Computed values

PBEsol on HSE06 geometries gives a defect pair of an aluminum-for-zirconium substitution and a nitrogen-for-oxygen substitution in baddeleyite (ZrO2) (charge +3, spin 1/2, on the O site with 3 Zr at a mean 2.09 Å, about C1 symmetry, nucleus: Zr with 7 O at 2.03 to 2.40 Å, 3.38 Å from the atom with the most spin) (remark: the isotropic part lacks core polarization) an axial ⁹¹Zr hyperfine coupling b (A∥ = a + 2b) of -1.27 MHz. HSE gives a defect pair of an aluminum-for-zirconium substitution and a hydrogen interstitial in HfZrO4 in Pc (polar orthorhombic phase, Hf and Zr in alternate (001) planes, charge -1, spin 1/2, about C1 symmetry, nucleus: Zr with 7 O at 2.09 to 2.48 Å, with the most spin) (remark: hardly checked against measurements for such a metal; this charge is never the stable one; the orbital term is left out, and may be large; the isotropic part lacks core polarization) an axial ⁹¹Zr hyperfine coupling b (A∥ = a + 2b) of -13.2 MHz.